Computed values

Q: What does LAK on r2SCAN geometries give for an O atom (neighbours Ga at 1.82 Å (which has 3 O), Ga at 1.89 Å (4 O), In at 2.11 Å (6 O); 2.33 Å from the defect) at an O vacancy (charge +1; the missing O was bonded to 1 In, 1 Ga and 2 Zn; nearest metals Ga at 1.8 Å, Zn at 2.1 Å, In at 2.3 Å, Zn at 2.7 Å and Ga at 3.5 Å) in amorphous InGaZnO4 cooled from the melt at 270 K/ps (remark: a learned potential made the glass; it may ionize in a larger cell; this form is never the stable one in HSE06)?
A: The s-like net spin within the atom's PAW radius is 0.007 electrons and the p-orbital spin population in the atom's PAW sphere is 0.036 electrons.